Calculated properties

| crystal | symmetry | theory | magnetic moment per atom [Bohr magnetons per atom] |
|---|---|---|---|
| Co4 Fe5 | No. 139 | r2SCAN | 2.39 |
| Ni9 Sc2 Zr1 | No. 194 | r2SCAN | 0.08 |
| Ba3 Mg1 O9 Rh2 | No. 164 | r2SCAN | 0.00 |
| Pu2TcIn | P4/mmm | r2SCAN | 0.00 |
| Cs2 O7 Pu2 | No. 12 | r2SCAN | 0.36 |
| Ni8 Ti1 | No. 139 | r2SCAN | 0.39 |
| As2 Co1 O7 Zn1 | No. 14 | r2SCAN+U | 0.00 |
| Co4 Nb1 Ti1 | No. 216 | r2SCAN | 0.89 |